Computed values

the gas-phase dissociative ionization e⁻ + SbCl2(OSiMe3) → SbCl2 + OSiMe3⁺ (rearranged) + 2 e⁻ was studied in ωB97M-V//ωB97X-D3(BJ) (remark: not checked against measurements), where its thermochemical threshold energy at 0 K equals 9.78 eV.
Within r2SCAN-D4//ωB97X-D3(BJ), the gas-phase dissociative electron attachment e⁻ + Ge(OH)(iPr-amd) → Ge(iPr-amd)⁻ (rearranged) + OH (iPr-amd: N,N'-diisopropylacetamidinato) (remark: not checked against measurements) is found to have a thermochemical threshold energy at 0 K of 3.75 eV.
Within ωB97M-V//ωB97X-D3(BJ), the gas-phase dissociative electron attachment e⁻ + Ti(OtBu)4 → Ti(OtBu)3⁻ + OtBu (remark: not checked against measurements) is found to have a thermochemical threshold energy at 0 K of 3.91 eV.
the gas-phase ion-pair formation e⁻ + Al(NEtMe)2 → Al(NEtMe)⁺ + NEtMe⁻ + e⁻ was studied in CCSD(T)//ωB97X-D3(BJ) (remark: not checked against measurements), where its thermochemical threshold energy at 0 K equals 9.22 eV.
Within PBE0-D3(BJ)//ωB97X-D3(BJ), the gas-phase dissociative ionization e⁻ + IrCp(CO)(NCMe) → IrCp(NCMe)⁺ (rearranged) + CO + 2 e⁻ (NCMe: acetonitrile) (remark: not checked against measurements) is found to have a thermochemical threshold energy at 0 K of 8.73 eV.
Within PBE0-D3(BJ)//ωB97X-D3(BJ), the gas-phase process Ru(CO)$_{4}$·py + e⁻ → Ru(CO)$_{4}$⁻ + py⁺ + e⁻ (py: pyridine) (remark: not checked against measurements) is found to have a thermochemical threshold energy at 0 K of 8.08 eV.
Within r2SCAN-D4//ωB97X-D3(BJ), the gas-phase dissociative ionization e⁻ + Ti(NMe2) → Ti + NMe2⁺ (rearranged) + 2 e⁻ (remark: not checked against measurements; a ground state's spin is unsure) is found to have a thermochemical threshold energy at 0 K of 9.46 eV.
the gas-phase dissociative ionization e⁻ + Nb(vinyl)F4 → Nb(vinyl)F3 + F⁺ + 2 e⁻ was studied in CCSD(T)//ωB97X-D3(BJ) (remark: not checked against measurements), where its thermochemical threshold energy at 0 K equals 22.69 eV.
the gas-phase ion-pair formation e⁻ + TeH(NEt2) → TeH⁻ + NEt2⁺ (rearranged) + e⁻ was studied in CCSD(T)//ωB97X-D3(BJ) (remark: not checked against measurements), where its thermochemical threshold energy at 0 K equals 4.79 eV.
the gas-phase dissociative electron attachment e⁻ + TaCl4(NiPr2) → TaCl4⁻ + NiPr2 was studied in B2GP-PLYP-D3(BJ)//ωB97X-D3(BJ) (remark: not checked against measurements; a ground state's spin is unsure), where its thermochemical threshold energy at 0 K equals 1.83 eV.
Within ωB97M-V//ωB97X-D3(BJ), the gas-phase dissociative electron attachment e⁻ + Ti(SiH3)(NMe2)3 → Ti(NMe2)3⁻ + SiH3 (remark: not checked against measurements; a ground state's spin is unsure) is found to have a thermochemical threshold energy at 0 K of 2.36 eV.
the gas-phase dissociative ionization e⁻ + 4-MeOC6H4NH2 → C6H6NO (SMILES Nc1ccc([O])cc1) + CH3⁺ + 2 e⁻ (parent molecule: 4-methoxyaniline) was studied in CCSD(T)//ωB97X-D3(BJ), where its thermochemical threshold energy at 0 K equals 12.26 eV.
the gas-phase ion-pair formation e⁻ + Zr(OMe)4(SMe2) → Zr(OMe)4⁻ + Me2S⁺ + e⁻ was studied in B2GP-PLYP-D3(BJ)//ωB97X-D3(BJ) (remark: not checked against measurements), where its thermochemical threshold energy at 0 K equals 9.59 eV.
Within CCSD(T)//ωB97X-D3(BJ), the gas-phase ion-pair formation e⁻ + MoEtCl4 → MoEtCl3⁺ (rearranged) + Cl⁻ + e⁻ (remark: not checked against measurements; some of this molecule's thresholds have a large triples correction) is found to have a thermochemical threshold energy at 0 K of 6.81 eV.
the gas-phase dissociative electron attachment e⁻ + LaEt2(NH2) → LaEt(NH2) + C2H5⁻ was studied in r2SCAN-D4//ωB97X-D3(BJ) (remark: not checked against measurements), where its thermochemical threshold energy at 0 K equals 2.81 eV.
the gas-phase dissociative ionization e⁻ + MnCp(CO)(SMe2) → Mn(CO)(SMe2) + Cp⁺ + 2 e⁻ was studied in PBE0-D3(BJ)//ωB97X-D3(BJ) (remark: not checked against measurements), where its thermochemical threshold energy at 0 K equals 11.78 eV.